r²SCAN+U predicts that K3Ce(PO4)2 (P21/m) has a bulk modulus of 56 GPa.
r²SCAN gives TiRuRhZn (No. 99) a bulk modulus of 211 GPa.
r²SCAN predicts that Sc3Pd2 (P4/mmm) has a bulk modulus of 96 GPa.
r²SCAN predicts that SrRhPt2Ga4 (No. 166) has a bulk modulus of 90 GPa.
r²SCAN gives EuPdIn (P-62m) a bulk modulus of 68 GPa.
r²SCAN+rVV10 predicts that InS (P-6m2) has a bulk modulus of 31 GPa.
r²SCAN+rVV10 gives Tl2Sn2S3 (No. 15) a bulk modulus of 24 GPa.
r²SCAN+rVV10 gives Ca3Bi2Te6 (No. 166) a bulk modulus of 34 GPa.
r²SCAN predicts that BaCu2ZrS4 (I222) has a bulk modulus of 34 GPa.
r²SCAN gives Ti4Zn2CN (P-3m1) a bulk modulus of 142 GPa.
r²SCAN gives La6Ir4Pd (No. 121) a bulk modulus of 83 GPa.
r²SCAN predicts that BaAu10Bi (No. 47) has a bulk modulus of 106 GPa.
r²SCAN gives Ta3FeB7 (No. 63) a bulk modulus of 314 GPa.
r²SCAN gives Ca5Au4In (No. 123) a bulk modulus of 51 GPa.
r²SCAN gives Hf4InC3 (No. 194) a bulk modulus of 174 GPa.
r²SCAN predicts that Y3Ag4MnS8 (No. 12) has a bulk modulus of 60 GPa.
r²SCAN+rVV10 predicts that α-TiNI (Pmmn) has a bulk modulus of 48 GPa.
r²SCAN+rVV10 gives C6H16CdN2O11 (No. 15) a bulk modulus of 21 GPa.
r²SCAN+rVV10 gives TcH3C2O2Cl2 (No. 2) a bulk modulus of 14 GPa.
r²SCAN gives VZn8 (No. 139) a bulk modulus of 96 GPa.
r²SCAN predicts that La2AgZn4Al3 (No. 115) has a bulk modulus of 77 GPa.
r²SCAN+U predicts that Ba3ZnFe2O9 (No. 164) has a bulk modulus of 128 GPa.
r²SCAN+rVV10 predicts that Bi2OSe2 (P4/nmm) has a bulk modulus of 65 GPa.
r²SCAN predicts that Sr2Zn3InGe4 (No. 115) has a bulk modulus of 60 GPa.